Task: estimate the HSE06 result for a Fe dopant on a Ti site (Fe_Ti) in Ti2CaO4 in Cmcm (1 out of 12) (remark: doubtful: the cell isn't fully relaxed).
Answer: substitution energy E_sub -0.38 eV

Task: estimate the PBEsol result for an O dopant on a P site (O_P) (site 2 of 3) in Al5GaP6 in P31m (1 out of 18).
Answer: substitution energy E_sub -1.43 eV

Q: What does r2SCAN give for Te substituting for Cu (site 1 of 2) in Cu3PS4 in Pmn21 (1 in 12)?
A: The substitution energy E_sub is 3.13 eV.

Q: What does r²SCAN+SOC give for a W dopant on a Zr site (W_Zr) in AlB2-type zirconium diboride in P6/mmm (1 out of 8)?
A: The substitution energy E_sub is 2.92 eV.

Q: What does PBEsol give for Ta substituting for Y in YRuSn3 in I4mm (1 in 5)?
A: The substitution energy E_sub is 4.42 eV.

Q: What does HSE06 give for a Pt dopant on a Rh site (Pt_Rh) (next to 1 Au and 6 La) in AuCoRh2La6 in R3 (1 out of 8)?
A: The substitution energy E_sub is -0.60 eV.

Task: estimate the r²SCAN+D3(BJ)-ATM result for a H dopant on an O site (H_O) (site 7 of 8) in ZrSrP2O8 in P-1 (1 out of 32) (remark: doubtful: it includes the strain energy of another functional's geometry).
Answer: substitution energy E_sub 6.45 eV

Q: What does PBEsol give for a S dopant on a P site (S_P) (next to 1 Ga and 3 In) in Ga2In5P2As5 in Cm (1 out of 6)?
A: The substitution energy E_sub is -0.12 eV.

Q: What does PET-OMat-S (machine-learned potential) give for a Ba dopant on a Sr site (Ba_Sr) (12-fold site) in Pt4Sr3Ge2 in C2/m (1 out of 9)?
A: The substitution energy E_sub is 0.15 eV.

Q: What does r2SCAN give for a Cl dopant on a Se site (Cl_Se) (site 1 of 3) in Bi3AsSe3 in P2_1/m (1 out of 12) (remark: doubtful: the cells may differ in a second way, such as a distortion that only some of them made, so their differences needn't come from the stated change)?
A: The substitution energy E_sub is -0.71 eV.

Q: What does MS-B86bl give for an As dopant on a N site (As_N) (next to 1 P) in wurtzite-derived Zn2PN3 (1 out of 18) (remark: doubtful: it includes the strain energy of another functional's geometry)?
A: The substitution energy E_sub is 2.89 eV.

Task: estimate the PET-MAD-S 1.6 (machine-learned potential) result for a La dopant on an Y site (La_Y) (14-fold site) in InPd4Y5 in P4/mmm (1 out of 20).
Answer: substitution energy E_sub 0.30 eV

Task: estimate the r²SCAN+SOC result for a B dopant on a C site (B_C) in γ-molybdenum monocarbide (1 out of 18).
Answer: substitution energy E_sub 0.72 eV

Task: estimate the r²SCAN+rVV10 result for a Mn dopant on a Ni site (Mn_Ni) in ZnCuNiSr in R3m (1 out of 8) (remark: doubtful: it includes the strain energy of another functional's geometry).
Answer: substitution energy E_sub 0.58 eV

Task: estimate the r2SCAN result for Au substituting for Ag in Ag3NO3Se in R3c (1 in 12).
Answer: substitution energy E_sub 0.39 eV

Q: What does PBEsol give for a La dopant on a Sc site (La_Sc) (site 2 of 5) in ZrSc12Mg3 in P4/mmm (1 out of 24)?
A: The substitution energy E_sub is 0.36 eV.

Task: estimate the r2SCAN result for a C dopant on a N site (C_N) (next to 4 Cr, 1 Mo and 1 Ta) in CrMo2TaN2 in P4mm (1 out of 8).
Answer: substitution energy E_sub 1.48 eV

Task: estimate the LDA result for Ir substituting for Mg (4-fold site) in Mg2SiO4 in Cmc21 (1 in 12) (remark: doubtful: it includes the strain energy of another functional's geometry).
Answer: substitution energy E_sub 7.67 eV

Q: What does MACE-MPA-0 (machine-learned potential) give for Al substituting for Si (6-fold site) in Yb3Cu4Si4 in C2/m (1 in 12)?
A: The substitution energy E_sub is 0.29 eV.

Q: What does mBEEF give for a Sb dopant on a Se site (Sb_Se) in PdCu2GeSe4 in I-42m (1 out of 16) (remark: doubtful: it includes the strain energy of another functional's geometry)?
A: The substitution energy E_sub is 0.31 eV.

Q: What does PBEsol give for a Ba dopant on a Cs site (Ba_Cs) in KCsCl2F2 in I4mm (1 out of 5)?
A: The substitution energy E_sub is -3.36 eV.

Q: What does PBEsol+D3(BJ) give for Hg substituting for Cd in CsMg2Cd2As3 in Pmmm (1 in 8) (remark: doubtful: it includes the strain energy of another functional's geometry)?
A: The substitution energy E_sub is 0.27 eV.

Q: What does PBEsol give for Mg substituting for Zn (site 1 of 5) in HgZn5S4Se2 in P1 (1 in 10)?
A: The substitution energy E_sub is -1.14 eV.

Task: estimate the PBEsol result for a Li dopant on a Ta site (Li_Ta) in GaTa2C MAX phase in P6_3/mmc (1 out of 16).
Answer: substitution energy E_sub 1.35 eV